Zr₃Ca₂O₈ in C2/m, interstitial H (Hᵢ) / DD-RSH-CAM / E(+/-) - E_VBM: 5.53 eV / E_CBM - E(+/-): 1.48 eV
Hf₂TeS₆ in C2/m, substitutional Ni impurity at the Hf site (Ni_Hf) / DD-RSH-CAM (remark: further charges may be stable) / E(-/2-) - E_VBM: 0.05 eV / E_CBM - E(-/2-): 1.80 eV
wurtzite-stannite HgCu₂GeS₄, Hg vacancy (V_Hg) / r²SCAN with HSE06 band edges (remark: further charges may be stable) / E(0/-) - E_VBM: 0.05 eV / E_CBM - E(0/-): 1.13 eV / E(-/2-) - E_VBM: 0.20 eV / E_CBM - E(-/2-): 0.99 eV
Ca₄CN₄ in Pnma, substitutional Si impurity at the N site (Si_N), 4c position, (x, y, z) = (0.45, 0.25, 0.13) / r²SCAN with HSE06 band edges (remark: further charges may be stable) / E(0/-) - E_VBM: 0.65 eV / E_CBM - E(0/-): 2.14 eV
antifluorite SnMg₂, Sn vacancy (V_Sn) / HSE (remark: further charges may be stable) / E(2+/+) - E_VBM: 0.17 eV / E_CBM - E(2+/+): 0.03 eV / E(+/0) - E_VBM: 0.20 eV / E_CBM - E(+/0): 0.00 eV
MgSiAsP in I212121, P vacancy / HSE (remark: further charges may be stable) / E(3+/+) - E_VBM: 0.28 eV / E_CBM - E(3+/+): 1.61 eV / E(+/0) - E_VBM: 0.88 eV / E_CBM - E(+/0): 1.01 eV / E(0/-) - E_VBM: 1.03 eV / E_CBM - E(0/-): 0.86 eV
zinc-blende ZnSe in F4̄3m, pair made of a substitutional N impurity at the Se site and a Se vacancy (N_Se–V_Se) / HSE / E(+/-) - E_VBM: 1.69 eV / E_CBM - E(+/-): 0.72 eV
sarabauite (CaSb₁₀O₁₀S₆), S vacancy (V_S), 8f site, fractional coordinates 0.2, 0.48, 0.97 / DD-RSH-CAM (remark: further charges may be stable; The perfect crystal gains by a distortion that a defect or a carrier set off in another calculation, so it is probably unstable at 0 K, and these numbers are for the undistorted form) / E(2+/0) - E_VBM: 1.41 eV / E_CBM - E(2+/0): 1.48 eV
In₅Bi₃S₁₂ in C2/m, substitutional Mg impurity at the In site (Mg_In), 2c position, (x, y, z) = (0, 0, 0.5) / r²SCAN with HSE06 band edges (remark: further charges may be stable) / E(+/-) - E_VBM: 0.11 eV / E_CBM - E(+/-): 1.98 eV
CdSiAsP in I2₁2₁2₁, substitutional Al impurity at the Si site (Al_Si) / HSE / E(0/-) - E_VBM: 0.03 eV / E_CBM - E(0/-): 1.82 eV
2H-WSe₂ in P6₃/mmc, pair made of a substitutional Cl impurity at the Se site and interstitial H (Cl_Se–Hᵢ) / HSE / E(2+/+) - E_VBM: 0.56 eV / E_CBM - E(2+/+): 0.89 eV / E(+/0) - E_VBM: 0.57 eV / E_CBM - E(+/0): 0.87 eV / E(0/-) - E_VBM: 1.31 eV / E_CBM - E(0/-): 0.13 eV
dolomite (CaMgC₂O₆), substitutional F impurity at the O site (F_O) / HSE / E(+/0) - E_VBM: 4.09 eV / E_CBM - E(+/0): 3.12 eV / E(0/-) - E_VBM: 4.40 eV / E_CBM - E(0/-): 2.81 eV
rhombohedral BaTiO3 in R3m, Dy on Ba's site / HSE (remark: further charges may be stable; 4f levels left out) / E(+/0) - E_VBM: 3.65 eV / E_CBM - E(+/0): 0.55 eV
YRbS₂ in R3̄m, Y-on-Rb antisite defect (Y_Rb) / HSE (remark: further charges may be stable) / E(2+/+) - E_VBM: 2.84 eV / E_CBM - E(2+/+): 0.42 eV
Sr5Ge2N6 in C2/c, N vacancy, site 8f at 0.22 0.07 0.44 / HSE / E(3+/2+) - E_VBM: 0.56 eV / E_CBM - E(3+/2+): 1.95 eV / E(2+/+) - E_VBM: 0.74 eV / E_CBM - E(2+/+): 1.77 eV / E(+/0) - E_VBM: 2.07 eV / E_CBM - E(+/0): 0.44 eV
cubic CeO₂, O vacancy (V_O) / HSE (remark: a lower state of v_O(0) may be missing; a lower state of v_O(+1) may be missing) / E(+/0) - E_VBM: 2.91 eV / E_CBM - E(+/0): 0.61 eV
bixbyite In₂O₃, pair made of a substitutional Ge impurity at the In site and interstitial F (Ge_In–Fᵢ) / r²SCAN (remark: Ge_In–F_i can rearrange into a lower defect) / E(+/0) - E_VBM: 0.01 eV
Zn₄CdTe₄Se in Imm2, substitutional Li impurity at the Cd site (Li_Cd) / DD-RSH-CAM / E(0/-) - E_VBM: 0.04 eV / E_CBM - E(0/-): 2.44 eV
ordered Mg₀.₇₅Zn₀.₂₅S in P4̄3m, Zn-on-S antisite defect (Zn_S) / DD-RSH-CAM / E(+/0) - E_VBM: 3.54 eV / E_CBM - E(+/0): 1.57 eV / E(0/-) - E_VBM: 4.52 eV / E_CBM - E(0/-): 0.59 eV
NaCsTe in P4/nmm, Na vacancy (V_Na) / r²SCAN+rVV10 with HSE06 band edges (remark: further charges may be stable) / E(0/-) - E_VBM: 0.77 eV / E_CBM - E(0/-): 2.13 eV
scheelite HfGeO₄, Hf-on-Ge antisite defect (Hf_Ge) / HSE / E(3+/2+) - E_VBM: 0.29 eV / E_CBM - E(3+/2+): 5.95 eV
Au₂BaO₄ in I4₁/a, O vacancy (V_O) / DD-RSH-CAM / E(0/-) - E_VBM: 2.62 eV / E_CBM - E(0/-): 1.45 eV / E(-/2-) - E_VBM: 3.36 eV / E_CBM - E(-/2-): 0.71 eV
Cu2SiS3 in Cmc21, Mg on Cu's site / HSE / E(+/-) - E_VBM: 1.67 eV / E_CBM - E(+/-): 0.79 eV
tuite (Ca₃P₂O₈), O vacancy (V_O), Wyckoff position 18h (0.16, 0.84, 0.57) / r²SCAN with HSE06 band edges (remark: further charges may be stable) / E(2+/0) - E_VBM: 3.41 eV / E_CBM - E(2+/0): 4.08 eV